GGA-PBEsol gives neutral antisite molybdenum on the tantalum sublattice (Mo<sub>Ta</sub>) in TaW<sub>4</sub>Mo<sub>3</sub> (Pmmm) (cell size N<sub>atoms</sub> = 32) a near-Fermi-level density of states (DOS, window half-width ≈ 0.4 eV) of 0.474 states/eV per atom. BLYP predicts that a neutral S-on-Tl antisite in Fe2TlS2 (I4/mmm) (25-atom cell) has a near-Fermi-level density of states (DOS, window half-width ≈ 0.4 eV) of 0.470 states/eV per atom. optB88-vdW predicts that P substituting for S in Sc3Te2S2 (P-1) (1 in 10) has a near-Fermi-level density of states (DOS, window half-width ≈ 0.4 eV) of 0.303 states/eV per atom. r²SCAN+D3(BJ) gives Sr2Pd2Zn3 (C2/m) a near-Fermi-level density of states (DOS, window half-width ≈ 0.4 eV) of 0.407 states/eV per atom. DFT-LDA gives ordered YTe<sub>0.5</sub>Se<sub>0.5</sub> (P6<sub>3</sub>/mmc) a near-Fermi-level density of states (DOS, window half-width ≈ 0.4 eV) of 0.372 states/eV per atom. r²SCAN+D3(BJ) predicts that Nb<sub>3</sub>Te<sub>4</sub> (P6<sub>3</sub>/m) has a near-Fermi-level density of states (DOS, window half-width ≈ 0.4 eV) of 0.401 states/eV per atom. GGA-PBEsol predicts that TaTiV<sub>3</sub>W (R3m) has a near-Fermi-level density of states (DOS, window half-width ≈ 0.4 eV) of 1.265 states/eV per atom and a mixing enthalpy with respect to R-3m Ta<sub>2</sub>V<sub>3</sub>W and R-3m Ti<sub>2</sub>V<sub>3</sub>W of -1.622 meV/atom. r²SCAN predicts that a neutral oxygen-site vacancy (V<sub>O</sub>) in Zr<sub>6</sub>NO (R-3) (cell size N<sub>atoms</sub> = 32) has a near-Fermi-level density of states (DOS, window half-width ≈ 0.4 eV) of 0.670 states/eV per atom.